Compound & System & Theory & Remark & Result \\
\hline
gaseous WO(NEt2)2 & name: bis(diethylamido)oxotungsten & ωB97M-V//ωB97X-D3(BJ) & not checked against measurements & adiabatic electron affinity (EA_a) 0.34 eV \\
gaseous FeI2(CO)2 & name: dicarbonyldiiodoiron & CCSD(T)//ωB97X-D3(BJ) & not checked against measurements; a ground state's spin is unsure & adiabatic electron affinity (EA_a) 2.93 eV \\
gaseous MgCp(NHtBu) & name: (tert-butylamido)(cyclopentadienyl)magnesium & ωB97M-V//ωB97X-D3(BJ) & not checked against measurements; the ion is at best metastable & adiabatic electron affinity (EA_a) -0.15 eV; negative-ion vertical detachment energy 0.43 eV \\
gaseous Cr(CO)4 & name: tetracarbonylchromium & r2SCAN-D4//ωB97X-D3(BJ) & - & adiabatic electron affinity (EA_a) 2.01 eV \\
gaseous PtH(cod) & name: (1,5-cyclooctadiene)hydridoplatinum & ωB97M-V//ωB97X-D3(BJ) & not checked against measurements & adiabatic electron affinity (rearranged anion) 1.09 eV \\
gaseous NbO & name: niobium monoxide & PBE0-D3(BJ)//ωB97X-D3(BJ) & - & adiabatic electron affinity (EA_a) 0.93 eV \\
gaseous ZrH & name: zirconium monohydride & B2GP-PLYP-D3(BJ)//ωB97X-D3(BJ) & this method's mean absolute error is over its lab check's limit; a ground state's spin is unsure; spin-contaminated & adiabatic electron affinity (EA_a) 0.69 eV \\
gaseous Rh(NH3) & name: amminerhodium & CCSD(T)//ωB97X-D3(BJ) & not checked against measurements; spin-contaminated & AEA to a weakly bound anionic complex of fragments 0.52 eV \\
gaseous W(CO)3(thf) & name: tricarbonyl(tetrahydrofuran)tungsten & ωB97M-V//ωB97X-D3(BJ) & not checked against measurements & adiabatic electron affinity (EA_a) 0.76 eV \\
gaseous SiCl2(PMe3) & name: dichloro(trimethylphosphine)silicon & r2SCAN-D4//ωB97X-D3(BJ) & not checked against measurements & AEA to a weakly bound anionic complex of fragments 0.45 eV; vertical photodetachment energy of the anion (loosely associated fragments) 1.82 eV \\
gaseous MnCp(CO)2(PH3) & name: dicarbonyl(cyclopentadienyl)(phosphine)manganese & r2SCAN-D4//ωB97X-D3(BJ) & not checked against measurements; the double hybrid and the other functionals disagree; another form is lower in this method & AEA to a weakly bound anionic complex of fragments 0.11 eV \\
gaseous WO3 & name: tungsten trioxide & CCSD(T)//ωB97X-D3(BJ) & - & adiabatic electron affinity (EA_a) 3.44 eV \\